* CH3CH2I* → CH2CH2I* + H* on Mo(110) precovered with 5.3 Br/nm², 1.12 nm² cell: RPBE//rev-vdW-DF2 (remark: not checked against measurements; the layer rearranges into a higher form than its reference, and a lower one may exist; an adsorbed state may be short-lived) reaction energy with each species adsorbed separately 0.61 eV
* AlAs (F-43m) with 6.25% of the As atoms replaced by O (1.4×10²¹ cm⁻³), periodic array of neutral dopants, at the undoped r2SCAN lattice, site symmetry 3m, no spin-orbit coupling: LAK on r2SCAN geometries (remark: not checked against measurements) calculated majority-spin in-gap impurity band centroid above the valence band edge 1.05 eV, calculated E_bottom(in-gap impurity band, majority spin) − EV 0.73 eV, calculated highest energy of the dopant-induced gap band in the majority spin channel with respect to the VBM 1.12 eV, electron filling of the in-gap majority-spin dopant band 100 %, dopant (O) contribution to the spin-majority defect band in the gap 13 %, total projected weight on O's neighbors of the in-gap impurity states in the majority spin channel 37 %
* amorphous GaZnO_x (Ga/Zn = 5/1), O atom (bonded to 3 Ga; 2.73 Å from the defect) at an O vacancy holding one H (charge +1; as H on metal; the missing O was bonded to 3 Ga; nearest metals Ga at 1.6 Å, Ga at 1.9 Å, Ga at 3.0 Å, Ga at 3.2 Å and Ga at 3.6 Å): LAK on r2SCAN geometries (remark: such values missed their lab check; a learned potential made the glass; includes a lasting rearrangement of the glass) nuclear quadrupole coupling constant C_Q of ¹⁷O 5.75 MHz
* monoclinic HfO2(-111) bearing 2.3 terminal OH and 2.3 bridging OH per nm² (hydroxylated), reaction O-H* + ZnCl2 → O-ZnCl* + HCl (first ligand exchange), 1.31 nm² cell: transition-state theory on rev-vdW-DF2//r2SCAN+rVV10 (remark: r2SCAN+rVV10 missed its lab check on barriers; the products lie above the transition state) common logarithm of the rate coefficient in s⁻¹ for reaction from the adsorbed state at T = 100 °C -13.8, common logarithm of the rate coefficient in s⁻¹ for reaction from the adsorbed state at T = 200 °C -8.0, common logarithm of the rate coefficient in s⁻¹ for reaction from the adsorbed state at T = 300 °C -4.2, common logarithm of the rate coefficient in s⁻¹ for reaction from the adsorbed state at T = 400 °C -1.5
* amorphous InZnO_x (In/Zn = 1/1), Zn atom (bonded to 5 O; to 4 O without the defect; 2.43 Å from the defect) at interstitial H (charge -1; as a hydroxyl; nearest metals Zn at 2.4 Å, Zn at 2.5 Å, Zn at 2.8 Å, Zn at 2.8 Å and Zn at 2.8 Å): r²SCAN (remark: such values missed their lab check; a learned potential made the glass; it may ionize in a larger cell; metals trap two of the electrons, and in HSE06 such forms are almost never as stable as charge +1) nuclear quadrupole coupling constant C_Q of ⁶⁷Zn -5.4 MHz, quadrupolar asymmetry 0.71
* gaseous RuOF3, name: trifluorooxoruthenium: binary-encounter-Bethe (BEB) theory on G0W0 levels//ωB97X-D3(BJ) (remark: not checked against measurements) electron-impact TICS at 12 eV 0.0273 Å², electron-impact TICS at 15 eV 0.266 Å², electron-impact TICS at 20 eV 1.77 Å², electron-impact TICS at 30 eV 4.67 Å², electron-impact TICS at 50 eV 7.70 Å², electron-impact TICS at 70 eV 8.96 Å²
* elementary step WOF4* → WF4* + O* on tetragonal WSi2(112) (Si termination) with N(CH3)2 pre-adsorbed at 3.2 per nm², 1.24 nm² cell: r2SCAN+rVV10//rev-vdW-DF2 (remark: the same calculation in rev-vdW-DF2 missed its lab check on clean surfaces' barriers; the barrier may be too high, as the path starts above the reactants' lowest state; the surface itself rearranges; a lower path, on which other bonds change too, may exist; any barrier to entering the layer is left out; only an estimate, as no saddle converged; further bonds break past the saddle) ETS − E(gas-phase reactant) -0.16 eV
* a Ge vacancy near the interface of SiO2 on relaxed Si0.25Ge0.75(001), 9.0 Å into the Si0.25Ge0.75 from interface 2, at a site bonded to 3 Ge + 1 Si: HSE06 (remark: one site in one model; one charge is only metastable; a nearby site is lower; a lower state of another sort isn't counted; not converged with the cell's size; this method missed its lab check) +1/0 CTL relative to the Si0.25Ge0.75 VBM -0.18 eV, conduction band minimum of Si0.25Ge0.75 minus the (+1/0) charge transition level 1.01 eV, +1/0 CTL referenced to the VBM of amorphous SiO2 4.18 eV, conduction band minimum of amorphous SiO2 minus the (+1/0) charge transition level 3.29 eV
* interstitial hydrogen in amorphous indium tin zinc oxide (In:Sn:Zn = 1:1:1), mean over sites: HSE06 (relaxed in HSE06) (remark: a learned potential made the glass; not checked against measurements; only 5 of 18 sites gave a value; a larger cell would probably lower r2SCAN's barrier at some sites) min. single-hop energy barrier for hydroxyl formation from H bound to metal, charge state -1 0.62 eV
* zinc-blende SiGe [F-43m], P on Ge's site next to interstitial O, an ordered alloy, charge 0, spin 1/2, about Cs symmetry, nucleus: Ge with 4 Si at 2.40 to 2.41 Å, 7.86 Å from the atom with the most spin, mean of 4 alike: r2SCAN on HSE06 geometries (remark: this charge is never the stable one; probably depends on the cell's size; sensitive to the k-mesh) integrated spin magnetization in the atom's Voronoi volume 0.009 electrons
* clean wurtzite ZnO(10-10), Al atom (in CH3Al; bonded to C, and to 3 O of the surface) of the adsorbed product of the step AlMe2* → AlMe* + Me* (earlier: AlMe3 monomer dissociates at its bond to Me), coverage 0.75 per nm²: r2SCAN ΔSCF on r2SCAN+rVV10 geometries (remark: not checked against measurements; the product may have lower forms) Al 2p3/2 chemical shift referenced to Al bonded to 3 C in trimethylaluminum (TMA) vapor -0.93 eV, ΔEIS(Al 2p3/2) relative to Al bonded to 3 C in gaseous AlMe3 0.53 eV, Al 2p3/2 final-state shift ΔEfs, referenced to Al bonded to 3 C in the free TMA molecule -1.46 eV
* (01-12) GaF3 at the fivefold site, ligand transfer F* + SiHCl(CH3)2 → H* + SiFCl(CH3)2, which hands H to a top Ga atom (originally bonded to 5 F), 2.01 nm² cell: HSE06-D3(BJ)//r2SCAN+rVV10 (remark: not checked against measurements) E_ads of the reactant prior to reaction (more negative = stronger binding) -1.09 eV, energy of reaction between the separated reactants and the separated products -0.17 eV, reaction energy from the separated reactants to the adsorbed products, before desorption -0.75 eV, desorption energy of the product molecule 0.58 eV
* amorphous Ru50Ta50 with one Ta atom replaced by Bi, mean over sites: RPBE on r2SCAN geometries (remark: not checked against measurements; a learned potential made the glass; only 2 sites gave a value) energy of substitution with Bi and Ta chemical potentials taken from the bulk elements 1.89 eV
* bare Si(001)-2×1, band of the twist of GeH2 bonded to two Ge (one mode per cell) at the reacting site after the step Ge2H6(g) → Ge2H5* + H* (at neighbouring atoms of two dimers in one row (bare Si and bare Ge)), 2.4 nm² cell: PBEsol (remark: the product may have lower forms) harmonic vibrational frequency 579 cm⁻¹
* product complex of the gas-phase abstraction TiCpCl3 + GeH3 → TiCpCl2 + GeH3Cl, doublet: r2SCAN-D4//ωB97X-D3(BJ) (remark: not checked against measurements) ΔH(298 K) relative to separated reactants -59.7 kJ mol⁻¹
* a-GeSe2, one CH4 molecule, at one cell's lowest site, centred 3.45 Å from the nearest atom of the undisturbed glass, closest contact H to Se 2.98 Å, at rest: r2SCAN+rVV10 (remark: a learned potential made the glass) harmonic wavenumber ν̃ of the highest-frequency guest mode in a rigid glass matrix 3120 cm⁻¹, harmonic vibrational frequency of the guest's 2nd highest mode with the glass atoms frozen 3120 cm⁻¹, ω_harm of the guest (3rd highest mode, fixed host) 3110 cm⁻¹, 4th highest harmonic frequency of the guest (host atoms fixed) 2980 cm⁻¹, 5th highest harmonic frequency of the guest (host atoms fixed) 1530 cm⁻¹, 6th highest harmonic frequency of the guest (host atoms fixed) 1530 cm⁻¹
* amorphous InGaZnO4 with 6.9 OH per nm², C atom (bonded to N and 3 C; C-N 1.47 Å, C-C 1.53 Å) of intact adsorbed SiH2(NHtBu)2, coverage 0.43 per nm²: PBEsol ΔSCF on r2SCAN+rVV10 geometries (remark: not checked against measurements; one small patch, and a learned potential made the glass; the surface is metastable, as it has a lower form; a bond of the surface opens) core-level C 1s binding-energy shift (relative to C bonded to N and 3 C in gaseous SiH2(NHtBu)2) -0.90 eV
* Si-Br bond cleavage in Si(SiH3)3-Br (cluster model of halogen-etched Si) by aqueous OH⁻, 6 further explicit waters, etchant at 1 mol/L, direct path with no adduct: PBE0-D3(BJ)/SMD//B3LYP-D4 (remark: this method missed its lab check; the change with temperature is unreliable; rough, as its top isn't a saddle) base-10 logarithm of the per-bond Eyring rate in s⁻¹ at 80 °C and an etchant concentration of 1 mol L⁻¹ 6.5
* RhSi [Pnma], neutral Rh vacancy, rich limits set by the pure elements or spontaneous vacancies, ignoring other compounds: optB86b-vdW on r2SCAN geometries (remark: not checked against measurements) energy of formation at Rh-rich chemical potentials 2.73 eV, energy of formation at Si-rich chemical potentials 1.16 eV
* baddeleyite (ZrO2), silicon–titanium defect pair (Si_Zr–Ti_Zr), charge 0: r²SCAN O Bader charge (one atom, 1.1 Å from the defect center) -1.43 e, O Bader charge (one atom, 1.4 Å from the defect center) -1.46 e, O Bader charge (one atom, 2.3 Å from the defect center) -1.22 e, O Bader charge (one atom, 2.4 Å from the defect center) -1.33 e, O Bader charge (one atom, 2.6 Å from the defect center) -1.50 e, O Bader charge (one atom, 2.7 Å from the defect center) -1.31 e
* solid Os(C11H16)(acac)2 (C11H16 has SMILES CC1=CCC2CC1CC=C2C), molecular crystal, space group C2/c, 4 formula units per primitive cell, hypothetical packing copied from the Ru analogue: PBE0-D4//rev-vdW-DF2 (remark: the same calculation in rev-vdW-DF2 missed its lab check on differences between like compounds) electronic sublimation energy (no vibrational corrections) 110.9 kJ mol⁻¹, molar enthalpy of sublimation at T = 298 K, taken as the electronic sublimation energy minus 2RT 106.0 kJ mol⁻¹, DFT-D4 dispersion term in the electronic sublimation energy 133.8 kJ mol⁻¹
* HfSiO4 [I41/amd], silicon–silicon defect pair (Si_Hf–Si_Hf), charge +1, spin 1/2, about C1 symmetry, nucleus: Si with 4 O at 1.60 to 1.71 Å, part of the defect, 7.07 Å from the atom with the most spin: r2SCAN on HSE06 geometries (remark: the isotropic part lacks core polarization) isotropic hyperfine constant a(²⁹Si) 0.01 MHz, A_dip(²⁹Si) (A∥ = A_iso + 2A_dip) -0.04 MHz
* ZrSiO4 [I41/amd], B migration by the interstitial mechanism, path: the lowest for long-range travel, charge -1: HSE06 (remark: a rival form or path lies close; not checked against measurements) ΔVm (> 0 if the migration barrier rises under compression) -3.9 Å^3, ∂Em/∂ε_biax in the (001) plane, tensile strain positive 64 meV/%, lower limit over orientations of the slope of hopping barrier versus tensile strain, uniaxial loading along [100] 4 meV/%, upper limit over orientations of the slope of hopping barrier versus tensile strain, uniaxial loading along [100] 57 meV/%
* bare Ge(100) in the p(2×2) buckled-dimer reconstruction, C atom (bonded to 3 H and N; one of 3 alike) of intact adsorbed NMe3, coverage 0.78 per nm²: HSE06 ΔSCF on r2SCAN+rVV10 geometries C 1s core-level binding energy (CLBE, from the surface's pre-adsorption vacuum level, aligned to one measured peak) 290.94 eV